formula, space group, system, theory, remark, result
Co1 O2 Pt1, R3̄m, -1.5% strain applied along the [0001] axis, PET-OMAD-S (machine-learned potential), -, volume 10.0 Å³ per atom
Hf1 Se8 W2, P3̄m1, -, DFT-LDA, doubtful: it includes the strain energy of another functional's geometry, E_form -0.14 eV/atom